DFT results

## AgCu2Al4 [R-3m], zinc-on-aluminum substitution (next to 12 Al), 1-in-16 replacement
r2SCAN+SOC results
remark: doubtful: it includes the strain energy of another functional's geometry
energy of substitution: 0.11 eV

## cinnabar-type HgSe [P3221], copper-on-mercury substitution, 1-in-12 replacement
r2SCAN results
energy of substitution: 0.92 eV

## monoclinic fergusonite LuNbO4, calcium-on-lutetium substitution, 1-in-4 replacement
r2SCAN results
energy of substitution: 4.26 eV

## TaGe2 [P3212], bismuth-on-germanium substitution, 1-in-18 replacement
PET-OMat-S (machine-learned potential) results
energy of substitution: 2.10 eV

## HgZn2O3 [Fdd2], Ga substituting for Zn (site 1 of 3), 1 in 8
HSE06 results
remark: doubtful: it includes the strain energy of another functional's geometry
energy of substitution: -1.08 eV

## Y3SnTe2 [C2/m], Bi substituting for Y (site 2 of 2), 1 in 15
MACE-MPA-0 (machine-learned potential) results
energy of substitution: 2.45 eV

## La2InGa [P4/mmm], tin-on-gallium substitution, 1-in-8 replacement
LDA results
remark: doubtful: it includes the strain energy of another functional's geometry
energy of substitution: -0.34 eV

## YRuGa5 [P4/mmm], Co substituting for Ru, 1 in 4
r2SCAN results
energy of substitution: 0.43 eV

## ZnAl2O4 spinel [Fd-3m], bromine-on-oxygen substitution, 1-in-16 replacement
HSE06 results
remark: doubtful: it includes the strain energy of another functional's geometry
energy of substitution: 8.10 eV

## Sc2InC [R-3m], Zn substituting for In, 1 in 7
PBEsol results
energy of substitution: 0.79 eV

## TiVCl6 [C2/m], zirconium-on-vanadium substitution, 1-in-4 replacement
r2SCAN+D3(BJ) results
energy of substitution: -2.08 eV

## tistarite (Ti2O3), lithium-on-titanium substitution, 1-in-16 replacement
r2SCAN results
energy of substitution: 0.07 eV